Simulation summary

Sr2GeB2O7 (space group P-42_1m) was studied in r2SCAN, where its total magnetic moment per atom equals 0.00 μB per atom.

Li2ThAs2 (space group P-3m1) was studied in r²SCAN+rVV10, where its total magnetic moment per atom equals 0.00 μB per atom.